Calculated properties

At the PET-MAD-S 1.6 (machine-learned potential) level, TiSn3S8 in #166 shows an elastic stiffness coefficient c44 of 26.61 GPa, a Voigt-Reuss-Hill Poisson ratio ν_VRH of 0.249, an isotropic aggregate V_P of 4.602 km/s, a polycrystalline transverse sound velocity of 2.659 km/s and a θ_D from the mean sound velocity of 309.6 K.
According to DFT-HSE06, BaPtIn5 in #123 has an elastic stiffness coefficient c44 of 29.95 GPa, a Voigt-Reuss-Hill Poisson ratio ν_VRH of 0.233, an isotropic aggregate V_P of 3.437 km/s, a polycrystalline transverse sound velocity of 2.029 km/s and a θ_D from the mean sound velocity of 225.1 K.
According to PET-OMat-S (machine-learned potential), WMoRh2 in #123 has an elastic stiffness coefficient c44 of 176.7 GPa, a Voigt-Reuss-Hill Poisson ratio ν_VRH of 0.278, an isotropic aggregate V_P of 5.809 km/s, a polycrystalline transverse sound velocity of 3.222 km/s and a θ_D from the mean sound velocity of 434.8 K.
At the DFT-PBEsol level, InAl3AsSb3 in R3m shows an elastic stiffness coefficient c44 of 24.37 GPa, a Voigt-Reuss-Hill Poisson ratio ν_VRH of 0.282, an empirically estimated Vickers hardness of 4.099 GPa, an isotropic aggregate V_P of 4.417 km/s, a polycrystalline transverse sound velocity of 2.434 km/s and a θ_D from the mean sound velocity of 263.4 K.
According to Stillinger-Weber (force field), Cd5HgS2Te4 in #156 has an elastic stiffness coefficient c44 of 20.71 GPa, a Voigt-Reuss-Hill Poisson ratio ν_VRH of 0.294, an isotropic aggregate V_P of 3.584 km/s, a polycrystalline transverse sound velocity of 1.936 km/s and a θ_D from the mean sound velocity of 205.5 K.
According to DFT-PBEsol, Sr2Si3Al in #187 has an elastic stiffness coefficient c44 of 43.53 GPa, a directionally averaged bare plasma frequency of 4.559 eV, an ω_p (basal plane) of 5.224 eV, a Drude plasma frequency for light polarized along c of 2.788 eV, a direction-averaged ρλ of 16.41 10⁻¹⁶ Ω m² and an in-plane ρλ product of 12.81 10⁻¹⁶ Ω m².
At the DFT-PBEsol level, Ba4Te3O in #221 shows an elastic stiffness coefficient c44 of 13.08 GPa, a Voigt-Reuss-Hill Poisson ratio ν_VRH of 0.260, an isotropic aggregate V_P of 3.450 km/s, a polycrystalline transverse sound velocity of 1.966 km/s and a θ_D from the mean sound velocity of 193.4 K.
At the PET-MAD-S 1.6 (machine-learned potential) level, ZrTi3Au4 in #99 shows an elastic stiffness coefficient c44 of 84.88 GPa, a Voigt-Reuss-Hill Poisson ratio ν_VRH of 0.311, an isotropic aggregate V_P of 4.111 km/s, a polycrystalline transverse sound velocity of 2.155 km/s and a θ_D from the mean sound velocity of 275.1 K.
According to PET-OMat-S (machine-learned potential), CsKRb2Mg4As4 in I4mm has an elastic stiffness coefficient c44 of 11.99 GPa, a Voigt-Reuss-Hill Poisson ratio ν_VRH of 0.208, an isotropic aggregate V_P of 3.473 km/s, a polycrystalline transverse sound velocity of 2.108 km/s and a θ_D from the mean sound velocity of 223.5 K.
At the DFT-PBEsol level, InGa5As3Sb3 in P3m1 shows an elastic stiffness coefficient c44 of 28.23 GPa, a Voigt-Reuss-Hill Poisson ratio ν_VRH of 0.260, an empirically estimated Vickers hardness of 4.893 GPa, an isotropic aggregate V_P of 4.261 km/s, a polycrystalline transverse sound velocity of 2.429 km/s and a θ_D from the mean sound velocity of 269.4 K.
At the PET-MAD-S 1.6 (machine-learned potential) level, Hf2Ir in #139 shows an elastic stiffness coefficient c44 of 85.12 GPa, a Voigt-Reuss-Hill Poisson ratio ν_VRH of 0.342, an isotropic aggregate V_P of 3.567 km/s, a polycrystalline transverse sound velocity of 1.747 km/s and a θ_D from the mean sound velocity of 220.1 K.
At the PET-OMat-S (machine-learned potential) level, AgSn4 in #139 shows an elastic stiffness coefficient c44 of 3.21 GPa and a Voigt-Reuss-Hill Poisson ratio ν_VRH of 0.424.
According to PET-OMat-S (machine-learned potential), Ta4CSb2P in #164 has an elastic stiffness coefficient c44 of 100.3 GPa, a Voigt-Reuss-Hill Poisson ratio ν_VRH of 0.334, an isotropic aggregate V_P of 4.532 km/s, a polycrystalline transverse sound velocity of 2.265 km/s and a θ_D from the mean sound velocity of 291.3 K.
At the PET-OMat-S (machine-learned potential) level, Co2AgAl3 in #123 shows an elastic stiffness coefficient c44 of 71.83 GPa, a Voigt-Reuss-Hill Poisson ratio ν_VRH of 0.288, an isotropic aggregate V_P of 5.795 km/s, a polycrystalline transverse sound velocity of 3.163 km/s and a θ_D from the mean sound velocity of 443.7 K.
According to PET-OMat-S (machine-learned potential), Zr5VC6 in P-3m1 has an elastic stiffness coefficient c44 of 168.9 GPa, a Voigt-Reuss-Hill Poisson ratio ν_VRH of 0.208, an isotropic aggregate V_P of 8.184 km/s, a polycrystalline transverse sound velocity of 4.967 km/s and a θ_D from the mean sound velocity of 707.1 K.
According to PET-OMat-S (machine-learned potential), Zr2Pt2SnSi in #160 has an elastic stiffness coefficient c44 of 60.86 GPa, a Voigt-Reuss-Hill Poisson ratio ν_VRH of 0.305, an isotropic aggregate V_P of 4.854 km/s, a polycrystalline transverse sound velocity of 2.572 km/s and a θ_D from the mean sound velocity of 312.4 K.
At the MACE-MPA-0 (machine-learned potential) level, BaInPdCd in #160 shows an elastic stiffness coefficient c44 of 15.49 GPa, a Voigt-Reuss-Hill Poisson ratio ν_VRH of 0.289, an isotropic aggregate V_P of 2.868 km/s, a polycrystalline transverse sound velocity of 1.562 km/s and a θ_D from the mean sound velocity of 167.7 K.
According to PET-MAD-S 1.6 (machine-learned potential), FrRb2Ag3P2 in #166 has an elastic stiffness coefficient c44 of 11.55 GPa, a Voigt-Reuss-Hill Poisson ratio ν_VRH of 0.323, an isotropic aggregate V_P of 2.611 km/s, a polycrystalline transverse sound velocity of 1.336 km/s and a θ_D from the mean sound velocity of 142.9 K.
According to DFT-PBEsol, Pb3Cd2SeTe4 in R-3m has an elastic stiffness coefficient c44 of 25.23 GPa, a Voigt-Reuss-Hill Poisson ratio ν_VRH of 0.321, an isotropic aggregate V_P of 3.133 km/s, a polycrystalline transverse sound velocity of 1.610 km/s and a θ_D from the mean sound velocity of 173.3 K.
At the PET-MAD-S 1.6 (machine-learned potential) level, Ca4GaP in #123 shows an elastic stiffness coefficient c44 of 15.35 GPa, a Voigt-Reuss-Hill Poisson ratio ν_VRH of 0.282, an isotropic aggregate V_P of 4.921 km/s, a polycrystalline transverse sound velocity of 2.711 km/s and a θ_D from the mean sound velocity of 290.8 K.
At the MACE-MPA-0 (machine-learned potential) level, Ag4NiAu in #123 shows an elastic stiffness coefficient c44 of 45.29 GPa, a Voigt-Reuss-Hill Poisson ratio ν_VRH of 0.361, an isotropic aggregate V_P of 3.474 km/s, a polycrystalline transverse sound velocity of 1.618 km/s and a θ_D from the mean sound velocity of 211.7 K.
At the DFT-PBEsol level, Rh2AuGe in #123 shows an elastic stiffness coefficient c44 of 91.50 GPa.
According to PET-OMat-S (machine-learned potential), RbCd4P2As in #123 has an elastic stiffness coefficient c44 of 2.59 GPa and a Voigt-Reuss-Hill Poisson ratio ν_VRH of 0.345.
At the SevenNet-l3i5 (machine-learned potential) level, SrLa2ZrO6 in #148 shows an elastic stiffness coefficient c44 of 42.94 GPa, a Voigt-Reuss-Hill Poisson ratio ν_VRH of 0.272, an isotropic aggregate V_P of 5.324 km/s, a polycrystalline transverse sound velocity of 2.979 km/s and a θ_D from the mean sound velocity of 387.4 K.
At the PET-OMAD-S (machine-learned potential) level, TiVInC in #164 shows an elastic stiffness coefficient c44 of 89.29 GPa, a Voigt-Reuss-Hill Poisson ratio ν_VRH of 0.232, an isotropic aggregate V_P of 6.122 km/s, a polycrystalline transverse sound velocity of 3.616 km/s and a θ_D from the mean sound velocity of 497.1 K.
According to SevenNet-0 (machine-learned potential), Pt4Cu3 in R3 has an elastic stiffness coefficient c44 of 33.22 GPa, a Voigt-Reuss-Hill Poisson ratio ν_VRH of 0.402, an isotropic aggregate V_P of 3.802 km/s, a polycrystalline transverse sound velocity of 1.541 km/s and a θ_D from the mean sound velocity of 214.8 K.
According to MACE-MPA-0 (machine-learned potential), BeZn2CdSe4 in #111 has an elastic stiffness coefficient c44 of 34.56 GPa, a Voigt-Reuss-Hill Poisson ratio ν_VRH of 0.307, an isotropic aggregate V_P of 4.260 km/s, a polycrystalline transverse sound velocity of 2.249 km/s and a θ_D from the mean sound velocity of 261.5 K.
At the PET-OMat-S (machine-learned potential) level, Hf4GaGeC2 in P-6m2 shows an elastic stiffness coefficient c44 of 103.7 GPa, a Voigt-Reuss-Hill Poisson ratio ν_VRH of 0.231, an isotropic aggregate V_P of 4.800 km/s, a polycrystalline transverse sound velocity of 2.839 km/s and a θ_D from the mean sound velocity of 369.9 K.
At the PET-MAD-S 1.6 (machine-learned potential) level, Ge4SnSSe4 in #160 (remark: doubtful: it relaxed to a cell whose proportions differ from the given one's by over 8%) shows an elastic stiffness coefficient c44 of 31.49 GPa, a Voigt-Reuss-Hill Poisson ratio ν_VRH of 0.227, an isotropic aggregate V_P of 3.243 km/s, a polycrystalline transverse sound velocity of 1.927 km/s and a θ_D from the mean sound velocity of 219.6 K.
At the PET-MAD-S 1.6 (machine-learned potential) level, Rb2K2BeAs2 in #166 shows an elastic stiffness coefficient c44 of 2.89 GPa, a highest zone-center phonon frequency of the computed cell of 794.5 1/cm, a Voigt-Reuss-Hill Poisson ratio ν_VRH of 0.341, an isotropic aggregate V_P of 3.060 km/s, a polycrystalline transverse sound velocity of 1.504 km/s and a θ_D from the mean sound velocity of 151.9 K.
At the PET-MAD-S 1.6 (machine-learned potential) level, PdIn2 in #140 shows an elastic stiffness coefficient c44 of 20.54 GPa, a Voigt-Reuss-Hill Poisson ratio ν_VRH of 0.370, an isotropic aggregate V_P of 3.263 km/s, a polycrystalline transverse sound velocity of 1.482 km/s and a θ_D from the mean sound velocity of 182.0 K.
At the DFT-PBEsol level, In2SnTe in #122 shows an elastic stiffness coefficient c44 of 20.62 GPa, a Voigt-Reuss-Hill Poisson ratio ν_VRH of 0.310, an isotropic aggregate V_P of 3.204 km/s, a polycrystalline transverse sound velocity of 1.681 km/s and a θ_D from the mean sound velocity of 169.8 K.